First-principles data

According to r2SCAN, Li4Sr3P4 (Immm) has a b-axis hole mass m_h,b of 0.29 mₑ, a hole mass along the a-axis of 0.35 mₑ and a m*_h,∥c of 2.1 mₑ. According to r2SCAN+rVV10, Sr(PF6)2 (P-4m2) has a hole effective mass in the ab plane of 9.7 mₑ and a m*_h,∥c of 4.2 mₑ. At the r2SCAN+rVV10 level, Cs2Ba2US6 (C2/m) shows a b-axis hole mass m_h,b of 1.4 mₑ, a hole mass along the a-axis of 2.0 mₑ and a hole effective mass perpendicular to the ab plane of 5.0 mₑ. At the r2SCAN level, ScGaO3 (R-3) shows a hole effective mass in the ab plane of 1.9 mₑ and a m*_h,∥c of 2.6 mₑ. At the r2SCAN+U level, Ca2TiReO6 (P2_1/m) shows a b-axis hole mass m_h,b of 2.1 mₑ, an effective hole mass 14° away from the [10−1] direction of 3.4 mₑ and an effective hole mass 15° away from the [101] direction of 4.3 mₑ. At the r2SCAN level, Rb2Cu2ThS4 (C2/m) shows a b-axis hole mass m_h,b of 0.50 mₑ and a hole mass along the a-axis of 4.2 mₑ. At the r2SCAN level, Li2P3 (C2/m) shows a hole effective mass along [10−1] of 0.82 mₑ, a b-axis hole mass m_h,b of 1.3 mₑ and an effective hole mass 15° away from the [101] direction of 2.6 mₑ. At the r2SCAN level, TaO2 (I4_1/a) shows a hole effective mass in the ab plane of 9.3 mₑ and a m*_h,∥c of 2.7 mₑ. According to r2SCAN+U, AgMnPdO4 (Imma) has a m*_h,∥c of 1.6 mₑ, a hole mass along the a-axis of 1.9 mₑ and a b-axis hole mass m_h,b of 2.3 mₑ. According to r2SCAN+U, LaCr(AsO4)2 (P-3m1) has a hole effective mass in the ab plane of 5.0 mₑ. At the r2SCAN+rVV10 level, Ba2MgBiSb (Cmc2_1) shows a hole mass along the a-axis of 0.44 mₑ, a b-axis hole mass m_h,b of 0.70 mₑ and a m*_h,∥c of 1.0 mₑ. At the r2SCAN level, Cm2(CN2)NCl (Cmmm) shows a m*_h,∥c of 0.77 mₑ, a b-axis hole mass m_h,b of 6.0 mₑ and a hole mass along the a-axis of 12 mₑ.